{"formula": "dissociative ionization of gaseous MoOCl(OH) by electron impact to give MoOCl + OH⁺ + 2 e⁻", "xc": "B2GP-PLYP-D3(BJ)//ωB97X-D3(BJ)", "remark": "not checked against measurements", "0 K thermochemical limit for the reaction [eV]": 17.52}